Computed values

hexagonal BN by PBEsol0 → calculated largest spacing between adjacent energy levels near the Fermi level 6.166 eV, calculated energy gap between occupied and unoccupied states 6.166 eV [expt.: band gap 6.5 eV (hexagonal, approximate)]
PtS (P42/m), Zr substituting for Pt (site 1 of 3), 1 in 16 by DFT (r2SCAN) → calculated largest spacing between adjacent energy levels near the Fermi level 0.340 eV, calculated energy gap between occupied and unoccupied states 0.000 eV [expt.: PtS (tetragonal, B17, P42/mmc): band gap 0.64 eV (polycrystal, thermal gap, p-type)]
ordered Sc<sub>0.625</sub>In<sub>0.375</sub>N (P2/m, monoclinic) by DFT (r2SCAN) → calculated largest spacing between adjacent energy levels near the Fermi level 1.280 eV, calculated energy gap between occupied and unoccupied states 1.280 eV
ordered Mg<sub>0.5</sub>Zn<sub>0.5</sub>S (I-42d, tetragonal), neutral Mg on the Zn site, 32-atom cell by vdW-DF3-opt2 → calculated largest spacing between adjacent energy levels near the Fermi level 2.729 eV, calculated energy gap between occupied and unoccupied states 2.729 eV
SiS2 (P21/c), Cr substituting for Si, 1 in 12 by r²SCAN+rVV10 → calculated largest spacing between adjacent energy levels near the Fermi level 1.058 eV, calculated energy gap between occupied and unoccupied states 1.058 eV
BaAgBiS3 (P2_1/m), neutral barium-on-bismuth antisite (Ba_Bi), 24 atoms per supercell by DD-r²SCANH (remark: doubtful: a missing or small moment may come from starting with too little spin, or none) → calculated largest spacing between adjacent energy levels near the Fermi level 2.036 eV, net spin magnetic moment per cell 0.000 Bohr magnetons, highest spin moment of any atom 0.000 Bohr magnetons
HfCu<sub>2</sub>SSe<sub>2</sub> (P-1, triclinic), neutral missing Se atom (4-fold site), 24-atom cell by r²SCAN50 → calculated largest spacing between adjacent energy levels near the Fermi level 3.712 eV, calculated energy gap between occupied and unoccupied states 3.712 eV
Cs2NaIrCl6 (P-3m1) by hybrid DFT (HSE06) → calculated largest spacing between adjacent energy levels near the Fermi level 3.717 eV, calculated energy gap between occupied and unoccupied states 3.717 eV